Computed values

Q: What does B2GP-PLYP-D3(BJ)//ωB97X-D3(BJ) give for gaseous HOBr (name: hypobromous acid) (remark: not checked against measurements)?
A: The vertical ionization potential is 10.56 eV, the adiabatic ionization potential is 10.45 eV, the vertical EA is 0.20 eV, the adiabatic electron affinity (anion is a weakly bound complex of fragments) is 1.91 eV and the vertical detachment energy of the anion (weakly bound fragments) is 3.94 eV.

Task: estimate the CCSD(T)//ωB97X-D3(BJ) result for gaseous ReO2Br (name: bromodioxorhenium) (remark: not checked against measurements).
Answer: vertical ionization potential 9.70 eV, adiabatic ionization potential 9.62 eV, vertical EA 2.15 eV, AEA 2.45 eV and anion vertical detachment energy 2.63 eV

Q: What does PBE0-D3(BJ)//ωB97X-D3(BJ) give for gaseous Cu(OMe)2 (name: dimethoxocopper) (remark: not checked against measurements)?
A: The vertical ionization potential is 8.90 eV.

Q: What does B2GP-PLYP-D3(BJ)//ωB97X-D3(BJ) give for gaseous Sb2 (name: diantimony) (remark: not checked against measurements)?
A: The vertical ionization potential is 8.59 eV, the adiabatic ionization potential is 8.35 eV, the vertical EA is 1.03 eV, the AEA is 1.24 eV and the anion vertical detachment energy is 1.55 eV.

Q: What does PBE0-D3(BJ)//ωB97X-D3(BJ) give for gaseous Ti(vinyl)Cl3 (name: trichloro(vinyl)titanium) (remark: not checked against measurements)?
A: The vertical ionization potential is 10.39 eV, the adiabatic IP (cation undergoes rearrangement) is 8.82 eV, the vertical EA is 1.92 eV, the AEA is 2.38 eV and the anion vertical detachment energy is 2.78 eV.

Task: estimate the r²SCAN-D4//ωB97X-D3(BJ) result for gaseous AlCpH (name: (cyclopentadienyl)hydridoaluminium) (remark: not checked against measurements).
Answer: vertical ionization potential 6.57 eV, adiabatic ionization potential 5.48 eV, vertical EA 0.10 eV, EA_ad (rearranged anion structure) 0.93 eV and vertical electron detachment energy of the rearranged anion 1.80 eV

Task: estimate the ωB97M-V//ωB97X-D3(BJ) result for gaseous MoHCl3 (name: trichlorohydridomolybdenum) (remark: not checked against measurements).
Answer: vertical ionization potential 9.21 eV, adiabatic ionization potential 9.02 eV, vertical EA 1.81 eV, AEA 2.57 eV and anion vertical detachment energy 3.20 eV

Task: estimate the B2GP-PLYP-D3(BJ)//ωB97X-D3(BJ) result for gaseous VOCl (name: chlorooxovanadium) (remark: not checked against measurements; spin-contaminated; an electronic state is unsure).
Answer: vertical ionization potential 9.77 eV

Task: estimate the CCSD(T)//ωB97X-D3(BJ) result for gaseous Ti(SiH3)4 (name: tetrakis(silyl)titanium) (remark: not checked against measurements; spin-contaminated).
Answer: vertical ionization potential 8.94 eV

Q: What does PBE0-D3(BJ)//ωB97X-D3(BJ) give for gaseous AlMe3(PMe3) (name: trimethyl(trimethylphosphine)aluminium) (remark: not checked against measurements)?
A: The vertical ionization potential is 8.43 eV and the adiabatic ionization potential is 7.54 eV.

Task: estimate the r²SCAN-D4//ωB97X-D3(BJ) result for gaseous Zr(MeCp)2 (name: bis(methylcyclopentadienyl)zirconium) (remark: not checked against measurements).
Answer: vertical ionization potential 5.23 eV, adiabatic ionization potential 5.10 eV, vertical EA 0.42 eV, AEA 0.51 eV and anion vertical detachment energy 0.45 eV

Task: estimate the B2GP-PLYP-D3(BJ)//ωB97X-D3(BJ) result for gaseous SiEt2Cl2 (name: dichlorodiethylsilane) (remark: not checked against measurements).
Answer: vertical ionization potential 10.25 eV and adiabatic ionization potential 9.55 eV

Task: estimate the ωB97M-V//ωB97X-D3(BJ) result for gaseous C5Me5H (name: pentamethylcyclopentadiene).
Answer: vertical ionization potential 7.25 eV and adiabatic ionization potential 7.01 eV

Task: estimate the r²SCAN-D4//ωB97X-D3(BJ) result for gaseous GeFBr (name: bromofluorogermylene) (remark: this method's mean absolute error is over its lab check's limit).
Answer: vertical ionization potential 10.43 eV

Q: What does r²SCAN-D4//ωB97X-D3(BJ) give for gaseous GeMe3(OSiMe3) (name: trimethyl(trimethylsiloxy)germane) (remark: not checked against measurements)?
A: The vertical ionization potential is 8.79 eV and the adiabatic ionization potential is 8.49 eV.

Q: What does ωB97M-V//ωB97X-D3(BJ) give for gaseous NiF(acac) (name: (acetylacetonato)fluoronickel) (remark: not checked against measurements; spin-contaminated)?
A: The vertical ionization potential is 9.23 eV.

Task: estimate the B2GP-PLYP-D3(BJ)//ωB97X-D3(BJ) result for gaseous SnFI2 (name: fluorodiiodotin) (remark: not checked against measurements).
Answer: vertical ionization potential 8.75 eV, adiabatic ionization potential 8.15 eV and AEA 3.94 eV

Task: estimate the CCSD(T)//ωB97X-D3(BJ) result for gaseous CF2BrI (name: bromodifluoroiodomethane).
Answer: vertical ionization potential 10.12 eV and adiabatic ionization potential 9.97 eV

Task: estimate the ωB97M-V//ωB97X-D3(BJ) result for gaseous Ta(CH2Ph)Cl4 (name: (benzyl)tetrachlorotantalum) (remark: not checked against measurements).
Answer: vertical ionization potential 8.89 eV, adiabatic ionization potential 8.23 eV, vertical EA 2.07 eV, AEA 2.37 eV and anion vertical detachment energy 2.59 eV

Q: What does B2GP-PLYP-D3(BJ)//ωB97X-D3(BJ) give for gaseous GaMe2(NH3) (name: amminedimethylgallium) (remark: not checked against measurements)?
A: The vertical ionization potential is 5.96 eV, the adiabatic ionization potential is 4.86 eV, the vertical EA is 0.13 eV, the adiabatic electron affinity (anion is a weakly bound complex of fragments) is 0.59 eV and the vertical detachment energy of the anion (weakly bound fragments) is 1.44 eV.

Q: What does PBE0-D3(BJ)//ωB97X-D3(BJ) give for gaseous TiCl3(OPh) (name: trichloro(phenoxo)titanium) (remark: not checked against measurements)?
A: The vertical ionization potential is 8.96 eV, the adiabatic ionization potential is 8.49 eV, the vertical EA is 1.81 eV, the AEA is 2.47 eV and the anion vertical detachment energy is 2.99 eV.

Task: estimate the PBE0-D3(BJ)//ωB97X-D3(BJ) result for gaseous AsH2(NHMe) (name: (methylamino)arsine) (remark: not checked against measurements).
Answer: vertical ionization potential 9.00 eV and adiabatic ionization potential 8.07 eV

Q: What does PBE0-D3(BJ)//ωB97X-D3(BJ) give for gaseous ZnCl(hmds) (name: (bis(trimethylsilyl)amido)chlorozinc) (remark: not checked against measurements)?
A: The vertical ionization potential is 8.46 eV, the adiabatic ionization potential is 8.09 eV, the AEA is 0.74 eV and the anion vertical detachment energy is 2.14 eV.

Q: What does B2GP-PLYP-D3(BJ)//ωB97X-D3(BJ) give for gaseous POBr (name: bromooxophosphorus) (remark: not checked against measurements)?
A: The vertical ionization potential is 10.89 eV, the adiabatic ionization potential is 10.60 eV, the vertical EA is 1.16 eV, the AEA is 1.52 eV and the anion vertical detachment energy is 1.76 eV.

Q: What does ωB97M-V//ωB97X-D3(BJ) give for gaseous SiF2BrI (name: bromodifluoroiodosilane)?
A: The vertical ionization potential is 10.37 eV and the adiabatic ionization potential is 10.13 eV.

Task: estimate the r²SCAN-D4//ωB97X-D3(BJ) result for gaseous Rh(acac)(CO) (name: (acetylacetonato)(carbonyl)rhodium) (remark: not checked against measurements).
Answer: vertical ionization potential 7.53 eV, adiabatic ionization potential 7.48 eV, vertical EA 1.24 eV, AEA 1.60 eV and anion vertical detachment energy 2.22 eV

Q: What does CCSD(T)//ωB97X-D3(BJ) give for gaseous Ta(OMe) (name: methoxotantalum) (remark: not checked against measurements; spin-contaminated)?
A: The vertical ionization potential is 6.70 eV, the vertical EA is 0.29 eV and the AEA is 0.32 eV.

Q: What does PBE0-D3(BJ)//ωB97X-D3(BJ) give for gaseous SeO2 (name: selenium dioxide)?
A: The vertical ionization potential is 11.76 eV.

Q: What does PBE0-D3(BJ)//ωB97X-D3(BJ) give for gaseous Sn(nBu)Cl3 (name: butyltrichlorotin) (remark: not checked against measurements)?
A: The vertical ionization potential is 10.25 eV, the adiabatic ionization potential is 9.58 eV, the vertical EA is 0.32 eV, the AEA is 1.74 eV and the anion vertical detachment energy is 3.15 eV.

Q: What does ωB97M-V//ωB97X-D3(BJ) give for gaseous AlCl3 (name: aluminium trichloride)?
A: The vertical ionization potential is 11.89 eV and the adiabatic ionization potential is 11.39 eV.

Task: estimate the CCSD(T)//ωB97X-D3(BJ) result for gaseous SF6 (name: sulfur hexafluoride) (remark: not checked against measurements).
Answer: vertical ionization potential 15.78 eV, adiabatic ionization potential (cation consists of loosely bound fragments) 13.95 eV and anion vertical detachment energy 3.40 eV

Task: estimate the CCSD(T)//ωB97X-D3(BJ) result for gaseous YF3 (name: yttrium trifluoride) (remark: not checked against measurements).
Answer: vertical ionization potential 13.80 eV, vertical EA 0.77 eV, AEA 1.06 eV and anion vertical detachment energy 1.31 eV